formula, symmetry, system, functional, remark, surface energy per unit area [J/m2]
CuTiGe, P63mc, "(11-20) surface, 4.1 Å film", DFT (PBEsol), -, 1.67
PdCu2Sn4, R-3m, "(10-11) surface, 7.3 Å film", DFT-LDA, -, 0.98
TaNi5, C2/m, "(100) surface, 15.2 Å film", hybrid DFT (HSE06), doubtful: it includes the strain energy of another functional's geometry, 2.35
NiSn3, P63/m, "(0001) surface, 4.0 Å film", DFT (PBEsol), -, 0.70
Sr2ZnGeN, P21/m, "(010) surface, 5.6 Å film", hybrid DFT (HSE06), doubtful: it includes the strain energy of another functional's geometry, 0.86
Ti4C2AsP, P-6m2, "(11-20) surface, 6.3 Å film", r2SCAN+SOC, -, 2.23
MgVO3, Cmcm, "(110) surface, 14.0 Å film", hybrid DFT (HSE06), -, 1.28
V3Cr2Al2, R-3m, "(11-20) surface, 10.5 Å film", DFT (PBEsol), -, 2.55
PtCuZn3, C2/c, "(001) surface, 6.5 Å film", PET-OMat-S (machine-learned potential), -, 0.92
LaY5As6, C2/m, "(010) surface, 12.3 Å film", optB88-vdW, doubtful: it includes the strain energy of another functional's geometry, 1.55
Ba2Pt3, Cmce, "(110) surface, 7.3 Å film", DFT (r2SCAN), -, 0.94
RhNbO4, P2/c, "(001) surface, 7.7 Å film", DFT (r2SCAN), -, 1.66
ScBiS2, C2/c, "(010) surface, 9.1 Å film", DFT (PBEsol), -, 0.67
FeGaGe, Fddd, "(010) surface, 8.5 Å film", HSE12s, doubtful: it includes the strain energy of another functional's geometry, 0.57
K2MgH4, I4/mmm, "(001) surface, 13.4 Å film", HSE12s, doubtful: it includes the strain energy of another functional's geometry, 0.12
AgCuSnTe3, P21/m, "(010) surface, 8.6 Å film", DFT (r2SCAN), doubtful: it includes the strain energy of another functional's geometry, 0.27